1. a Si dangling bond (backed by three Si) with B in place of the Si near the interface of Si2N2O on Si(001), 1.0 Å into the Si from interface 2: TASK (remark: one site in one model; shallow levels aren't counted) q(EF = E_VBM), Si 0.00 e, q at EF = E_CBM of Si -1 e
2. Si monovacancy near the interface between SiO₂ and Si(111), 1.9 Å on the Si side of interface 1, site bonded to 4 Si atoms: TASK (remark: one site in one model; shallow levels aren't counted; a nearby site is lower; a lower state of another sort isn't counted; the carrier is trapped on other atoms nearby) q(EF = E_VBM), Si 0.00 e, q at EF = E_CBM of Si -2 e
3. interstitial H near the Si(001)/HfO₂ interface, 0.1 Å into the amorphous HfO2 from interface 2, the lower (001) face of Si against HfO2, bonded to 1 O at charge +1, bonded to 1 H at charge -1: HSE06 (remark: one site in one model; shallow levels aren't counted; the defect moves or rebonds away from this site; its depth differs with its charge) q(EF = E_VBM), Si 1 e, q at EF = E_CBM of Si -1 e
4. a regular Si-Si bond with added N near the interface of Si4O5N2 on Si(001), 1.0 Å into the Si from interface 1: r2SCAN (remark: one site in one model; shallow levels aren't counted) q(EF = E_VBM), Si 0.00 e, q at EF = E_CBM of Si -1 e